compound, case, theory, remark, result
amorphous In-Ga-Zn oxide (In:Ga:Zn = 4:1:1), "In atom (bonded to 6 O; 3.51 Å from the defect) at an O vacancy (charge +2; the missing O was bonded to 2 In and 1 Ga; nearest metals In at 2.5 Å, Ga at 2.6 Å, In at 2.6 Å, In at 3.2 Å and In at 3.5 Å)", HSE06 on r²SCAN geometries, "such values missed their lab check, which had only other elements; a learned potential made the glass", ¹¹⁵In quadrupolar coupling constant C_Q 101 MHz
amorphous In-Ga-O with In:Ga = 2:1, "In atom (bonded to 6 O at 2.14 to 2.32 Å), melt-quench model no. 5, without defects", HSE06 on r²SCAN geometries, "such values missed their lab check, which had only other elements; a learned potential made the glass; the sign means little, as η is near 1", ¹¹⁵In quadrupolar coupling constant C_Q 89 MHz
non-crystalline In–Ga–Zn oxide with [In]:[Ga]:[Zn] = 2:3:1, "In atom (bonded to 5 O; 3.24 Å from the defect) at an O vacancy holding one H (charge -1; as H on metal; the missing O was bonded to 1 In, 1 Ga and 1 Zn; nearest metals In at 1.8 Å, Zn at 2.1 Å, Ga at 2.3 Å, In at 3.2 Å and In at 3.3 Å)", HSE06 on r²SCAN geometries, "such values missed their lab check, which had only other elements; a learned potential made the glass; it may ionize in a larger cell; metals trap two of the electrons, and in HSE06 such forms are almost never as stable as charge +1; includes a lasting rearrangement of the glass", ¹¹⁵In quadrupolar coupling constant C_Q 146 MHz
amorphous In2O3, "In atom (bonded to 5 O; 2.45 Å from the defect) at an O vacancy (charge 0; the missing O was bonded to 4 In; nearest metals In at 1.9 Å, In at 2.0 Å, In at 2.4 Å, In at 2.5 Å and In at 3.6 Å)", HSE06 on r²SCAN geometries, "such values missed their lab check, which had only other elements; a learned potential made the glass; it may ionize in a larger cell", ¹¹⁵In quadrupolar coupling constant C_Q 188 MHz
non-crystalline In–Ga–Zn oxide with [In]:[Ga]:[Zn] = 10:1:1, "In atom (bonded to 5 O; 3.48 Å from the defect) at interstitial H (charge +1; as a hydroxyl; nearest metals In at 2.6 Å, In at 2.6 Å, Zn at 2.7 Å, In at 2.8 Å and In at 3.3 Å)", LAK on r²SCAN geometries, "such values missed their lab check, which had only other elements; a learned potential made the glass", ¹¹⁵In quadrupolar coupling constant C_Q 276 MHz
amorphous In-Ga-Zn oxide (In:Ga:Zn = 1:1:2), "In atom (bonded to 5 O; to 4 O without the defect; 3.84 Å from the defect) at interstitial H (charge -1; as a hydroxyl; nearest metals Zn at 2.5 Å, Zn at 2.5 Å, Zn at 2.7 Å, Ga at 2.8 Å and In at 3.1 Å)", HSE06 on r²SCAN geometries, "such values missed their lab check, which had only other elements; a learned potential made the glass; it may ionize in a larger cell; metals trap two of the electrons, and in HSE06 such forms are almost never as stable as charge +1; includes a lasting rearrangement of the glass", ¹¹⁵In quadrupolar coupling constant C_Q -407 MHz
amorphous In-Zn oxide (In:Zn = 5:1), "In atom (bonded to 5 O; 3.63 Å from the defect) at interstitial H (charge -1; as H on metal; nearest metals In at 1.8 Å, In at 2.3 Å, In at 2.5 Å, In at 3.1 Å and In at 3.1 Å)", HSE06 on r²SCAN geometries, "such values missed their lab check, which had only other elements; a learned potential made the glass; usually not the lowest form at this charge; includes a lasting rearrangement of the glass", ¹¹⁵In quadrupolar coupling constant C_Q -191 MHz
amorphous In-Ga-Zn oxide (In:Ga:Zn = 3:1:1), "In atom (bonded to 4 O; to 5 O without the defect; 3.67 Å from the defect) at interstitial H (charge +1; as a hydroxyl; nearest metals Ga at 2.4 Å, Zn at 2.4 Å, Zn at 2.7 Å, In at 3.0 Å and In at 3.2 Å)", HSE06 on r²SCAN geometries, "such values missed their lab check, which had only other elements; a learned potential made the glass", ¹¹⁵In quadrupolar coupling constant C_Q 402 MHz
amorphous In-Ga-Zn oxide (In:Ga:Zn = 1:1:4), "In atom (bonded to 4 O and 1 H; to 5 O without the defect; 1.90 Å from the defect) at an O vacancy holding one H (charge +1; as H on metal; the missing O was bonded to 2 In and 2 Zn; nearest metals In at 1.9 Å, Zn at 2.0 Å, Zn at 2.2 Å, In at 3.0 Å and Ga at 3.0 Å)", HSE06 on r²SCAN geometries, "such values missed their lab check, which had only other elements; a learned potential made the glass", ¹¹⁵In quadrupolar coupling constant C_Q 207 MHz
amorphous In-Ga oxide (In:Ga = 3:1), "In atom (bonded to 5 O at 2.06 to 2.20 Å), defect-free, quenched sample 7", r²SCAN, "such values missed their lab check, which had only other elements; a learned potential made the glass", ¹¹⁵In quadrupolar coupling constant C_Q -160 MHz; quadrupole asymmetry parameter η 0.82
amorphous In-Zn-O with In:Zn = 2:1, "In atom (bonded to 6 O; 3.74 Å from the defect) at two interstitial H from a split H2 (charge 0; as one H on metal and a hydroxyl; the metals nearest to either H are Zn at 1.6 Å, Zn at 2.4 Å, In at 2.5 Å, Zn at 2.6 Å and In at 2.7 Å)", LAK on r²SCAN geometries, "such values missed their lab check, which had only other elements; a learned potential made the glass", ¹¹⁵In quadrupolar coupling constant C_Q 147 MHz
amorphous In-Zn-O with In:Zn = 1:1, "In atom (bonded to 5 O; 3.85 Å from the defect) at an O vacancy (charge 0; the missing O was bonded to 2 In and 2 Zn; nearest metals In at 1.4 Å, Zn at 1.7 Å, In at 2.6 Å, Zn at 2.7 Å and Zn at 3.0 Å)", r²SCAN, "such values missed their lab check, which had only other elements; a learned potential made the glass; it may ionize in a larger cell", ¹¹⁵In quadrupolar coupling constant C_Q 324 MHz; quadrupole asymmetry parameter η 0.33
amorphous InGaZnO4, "In atom (bonded to 5 O; 3.77 Å from the defect) at interstitial H (charge +1; as a hydroxyl; nearest metals Ga at 2.3 Å, In at 2.5 Å, Zn at 2.5 Å, In at 2.8 Å and In at 3.4 Å)", HSE06 on r²SCAN geometries, "such values missed their lab check, which had only other elements; a learned potential made the glass; includes a lasting rearrangement of the glass", ¹¹⁵In quadrupolar coupling constant C_Q -242 MHz
amorphous In-Ga-O with In:Ga = 1:1, "In atom (bonded to 5 O; 3.56 Å from the defect) at an O vacancy (charge +2; the missing O was bonded to 1 In and 2 Ga; nearest metals Ga at 2.1 Å, In at 2.3 Å, Ga at 2.4 Å, Ga at 3.0 Å and In at 3.5 Å)", r²SCAN, "such values missed their lab check, which had only other elements; a learned potential made the glass", ¹¹⁵In quadrupolar coupling constant C_Q -241 MHz; quadrupole asymmetry parameter η 0.62
amorphous In-Ga-Zn oxide (In:Ga:Zn = 2:1:2), "In atom (bonded to 6 O; 3.22 Å from the defect) at interstitial H (charge +1; as a hydroxyl; nearest metals Zn at 2.5 Å, Zn at 2.6 Å, In at 2.8 Å, In at 2.8 Å and In at 3.2 Å)", LAK on r²SCAN geometries, "such values missed their lab check, which had only other elements; a learned potential made the glass; includes a lasting rearrangement of the glass; the sign means little, as η is near 1", ¹¹⁵In quadrupolar coupling constant C_Q -269 MHz
amorphous In-Zn-O with In:Zn = 1:5, "In atom (bonded to 6 O at 2.13 to 2.23 Å), melt-quench model no. 3, without defects", HSE06 on r²SCAN geometries, "such values missed their lab check, which had only other elements; a learned potential made the glass", ¹¹⁵In quadrupolar coupling constant C_Q 104 MHz